Computed values

[SevenNet-0 (machine-learned potential)] orthorhombic PtCoFe(100) surface (Imm2), slab thickness = 6.6 Å: γ_surf = 2.0 J/m2
[vdW-DF3-opt2] tetragonal ZnCaBa(100) surface (I4mm), slab thickness = 13.5 Å (remark: doubtful: it includes the strain energy of another functional's geometry): γ_surf = 0.6 J/m2
[EAM (force field)] CoPd3Ni3 (Imm2), (010) surface, 8.9 Å film: γ_surf = 1.7 J/m2
[PET-OMat-S (machine-learned potential)] YZrPSe (R3m), (11-20) surface, 5.7 Å film: γ_surf = 1.2 J/m2
[r2SCAN] trigonal GaIn2N3(10-10) surface (P-3m1), slab thickness = 11.0 Å: γ_surf = 2.1 J/m2
[r2SCAN] AuSnBi (F-43m), (110) surface, 9.7 Å film: γ_surf = 0.4 J/m2
[r2SCAN] cubic Tl3Ca(111) surface (Pm-3m), slab thickness = 22.0 Å (remark: doubtful): γ_surf = 0.4 J/m2
[vdW-DF2] monoclinic Ni2Ge3O8(110) surface (C2/m), slab thickness = 14.6 Å (remark: doubtful: it includes the strain energy of another functional's geometry): γ_surf = 1.1 J/m2
[SOGGA] tetragonal NiPt3Fe4(110) surface (P4/mmm), slab thickness = 5.6 Å (remark: doubtful: it includes the strain energy of another functional's geometry): γ_surf = 2.7 J/m2
[MACE-MPA-0 (machine-learned potential)] M-terbium tantalate(010) surface, slab thickness = 10.9 Å: γ_surf = 1.2 J/m2
[PBEsol] tetragonal Tl2BeGeTe4(001) surface (I-42m), slab thickness = 9.8 Å: γ_surf = 0.6 J/m2
[PET-OMat-S (machine-learned potential)] tetragonal Rh4MoZr5(110) surface (P4/mmm), slab thickness = 7.0 Å: γ_surf = 1.5 J/m2